DFT results

When LiRh3 [Imm2] (r2SCAN structure, axes a < c < b) is calculated with r²SCAN + Boltzmann transport with a constant mean free path (remark: this method missed its lab check; so anisotropic that a polycrystal's value can lie far from the mean), the ordinary Hall coefficient for B ∥ a and ωcτ ≪ 1 at 295 K (RH < 0 for electrons) is 0.678 ×10⁻¹⁰ m³/C, the ordinary Hall effect (OHE) coefficient in a weak b-axis magnetic field at 295 K (negative for electrons) is 0.696 ×10⁻¹⁰ m³/C, the ordinary part of the weak-field Hall coefficient at 295 K for H//c (RH < 0 if electron-like) is 1.34 ×10⁻¹⁰ m³/C and the ordinary ⟨RH⟩ (295 K, B → 0, orientation average) is 0.905 ×10⁻¹⁰ m³/C.
When La2Ni5C3 [No. 127] (r2SCAN structure) is calculated with r²SCAN + SOC + Boltzmann transport with a constant relaxation time (remark: the same calculation in r2SCAN missed its lab check on Hall coefficients for a constant mean free path), the ordinary Hall coefficient for B ∥ a and ωcτ ≪ 1 at 295 K (RH < 0 for electrons) is 69.4 ×10⁻¹⁰ m³/C, the ordinary part of the weak-field Hall coefficient at 295 K for H//c (RH < 0 if electron-like) is 102 ×10⁻¹⁰ m³/C and the ordinary ⟨RH⟩ (295 K, B → 0, orientation average) is 80.4 ×10⁻¹⁰ m³/C.
We ran r²SCAN + SOC + Boltzmann transport with a constant relaxation time on Ni3Sn4 [No. 12] (r2SCAN structure, axes b < c < a) (remark: the same calculation in r2SCAN missed its lab check on Hall coefficients for a constant mean free path; so anisotropic that a polycrystal's value can lie far from the mean) and found that its ordinary ⟨RH⟩ (295 K, B → 0, orientation average) is 3.06 ×10⁻¹⁰ m³/C.
When Pt3O4 (platinum(II,IV) oxide) [No. 223] (r2SCAN structure) is calculated with r²SCAN + Boltzmann transport with a constant relaxation time (remark: this method missed its lab check on Hall coefficients for a constant mean free path), the ordinary Hall coefficient R0 in the weak-field limit at 295 K (negative for electron-like carriers) is 2.20 ×10⁻¹⁰ m³/C.
We ran r²SCAN + Boltzmann transport with electron-phonon scattering on HgTl [No. 221] (remark: this method missed its lab check on Hall coefficients for a constant mean free path; the phonons aren't converged) and found that its ordinary Hall coefficient R0 in the weak-field limit at 295 K (negative for electron-like carriers) is -2.31 ×10⁻¹⁰ m³/C and its μ_Hall (T = 295 K, e-ph scattering only) is 5.9 cm²/(V s).
When 211 MAX phase vanadium aluminum carbide (r2SCAN structure) is calculated with LAK + Boltzmann transport with a constant relaxation time (remark: the same calculation in r2SCAN missed its lab check on Hall coefficients for a constant mean free path; a component's sign depends on the scattering that is assumed; so anisotropic that a polycrystal's value can lie far from the mean), the ordinary Hall coefficient for B ∥ a and ωcτ ≪ 1 at 295 K (RH < 0 for electrons) is -2.53 ×10⁻¹⁰ m³/C, the ordinary part of the weak-field Hall coefficient at 295 K for H//c (RH < 0 if electron-like) is 0.128 ×10⁻¹⁰ m³/C and the ordinary ⟨RH⟩ (295 K, B → 0, orientation average) is -1.65 ×10⁻¹⁰ m³/C.
When Ti4P3 [I-43d] (r2SCAN structure) is calculated with PBEsol + Boltzmann transport with a constant relaxation time (remark: the same calculation in r2SCAN missed its lab check on Hall coefficients for a constant mean free path), the ordinary Hall coefficient R0 in the weak-field limit at 295 K (negative for electron-like carriers) is -2.06 ×10⁻¹⁰ m³/C.
When CoSn-type RhPb (r2SCAN structure) is calculated with LAK + Boltzmann transport with a constant mean free path (remark: the same calculation in r2SCAN missed its lab check; so anisotropic that a polycrystal's value can lie far from the mean), the ordinary Hall coefficient for B ∥ a and ωcτ ≪ 1 at 295 K (RH < 0 for electrons) is 0.248 ×10⁻¹⁰ m³/C, the ordinary part of the weak-field Hall coefficient at 295 K for H//c (RH < 0 if electron-like) is -24.6 ×10⁻¹⁰ m³/C and the ordinary ⟨RH⟩ (295 K, B → 0, orientation average) is -8.05 ×10⁻¹⁰ m³/C.
When Heusler Ni2CuSn (r2SCAN structure) is calculated with LAK + Boltzmann transport with a constant mean free path (remark: the same calculation in r2SCAN missed its lab check; the lattice has imaginary phonons at 295 K in one or more functionals), the ordinary Hall coefficient R0 in the weak-field limit at 295 K (negative for electron-like carriers) is 0.101 ×10⁻¹⁰ m³/C.
When β-divanadium hydride [No. 12] (r2SCAN structure, axes b < a < c) is calculated with PBEsol + Boltzmann transport with a constant mean free path (remark: the same calculation in r2SCAN missed its lab check; the lattice has imaginary phonons at 295 K in one or more functionals), the ordinary ⟨RH⟩ (295 K, B → 0, orientation average) is 1.61 ×10⁻¹⁰ m³/C.
We ran r²SCAN + SOC + Boltzmann transport with a constant mean free path on B2 RuGa (r2SCAN structure) (remark: the same calculation in r2SCAN missed its lab check) and found that its ordinary Hall coefficient R0 in the weak-field limit at 295 K (negative for electron-like carriers) is 1.44 ×10⁻¹⁰ m³/C.
When LuAgPb [No. 189] (r2SCAN structure) is calculated with r²SCAN + SOC + Boltzmann transport with a constant relaxation time (remark: the same calculation in r2SCAN missed its lab check on Hall coefficients for a constant mean free path; so anisotropic that a polycrystal's value can lie far from the mean), the ordinary Hall coefficient for B ∥ a and ωcτ ≪ 1 at 295 K (RH < 0 for electrons) is -42.4 ×10⁻¹⁰ m³/C, the ordinary part of the weak-field Hall coefficient at 295 K for H//c (RH < 0 if electron-like) is 77.1 ×10⁻¹⁰ m³/C and the ordinary ⟨RH⟩ (295 K, B → 0, orientation average) is -2.61 ×10⁻¹⁰ m³/C.
We ran LAK + Boltzmann transport with a constant relaxation time on YRh3B2 [No. 191] (r2SCAN structure) (remark: the same calculation in r2SCAN missed its lab check on Hall coefficients for a constant mean free path; a component's sign depends on the scattering that is assumed; so anisotropic that a polycrystal's value can lie far from the mean) and found that its ordinary Hall coefficient for B ∥ a and ωcτ ≪ 1 at 295 K (RH < 0 for electrons) is 1.68 ×10⁻¹⁰ m³/C, its ordinary part of the weak-field Hall coefficient at 295 K for H//c (RH < 0 if electron-like) is -1.66 ×10⁻¹⁰ m³/C and its ordinary ⟨RH⟩ (295 K, B → 0, orientation average) is 0.569 ×10⁻¹⁰ m³/C.
When cubic Laves phase CaPd2 (r2SCAN structure) is calculated with r²SCAN + Boltzmann transport with a constant relaxation time (remark: this method missed its lab check on Hall coefficients for a constant mean free path), the ordinary Hall coefficient R0 in the weak-field limit at 295 K (negative for electron-like carriers) is -0.350 ×10⁻¹⁰ m³/C.
We ran RPBE + Boltzmann transport with electron-phonon scattering on YAu [No. 63] (axes a < c < b) (remark: the same calculation in r2SCAN missed its lab check on Hall coefficients for a constant mean free path; the functionals disagree on the Hall coefficient's sign) and found that its ordinary Hall coefficient for B ∥ a and ωcτ ≪ 1 at 295 K (RH < 0 for electrons) is -4.80 ×10⁻¹⁰ m³/C, its ordinary Hall effect (OHE) coefficient in a weak b-axis magnetic field at 295 K (negative for electrons) is -0.012 ×10⁻¹⁰ m³/C, its ordinary part of the weak-field Hall coefficient at 295 K for H//c (RH < 0 if electron-like) is 5.66 ×10⁻¹⁰ m³/C and its ordinary ⟨RH⟩ (295 K, B → 0, orientation average) is 0.280 ×10⁻¹⁰ m³/C.
We ran r²SCAN + Boltzmann transport with a constant mean free path on CaAuBi [F-43m] (r2SCAN structure) (remark: this method missed its lab check; without dispersion, so weakly bound layers or chains may lie too far apart) and found that its ordinary Hall coefficient R0 in the weak-field limit at 295 K (negative for electron-like carriers) is -69.6 ×10⁻¹⁰ m³/C.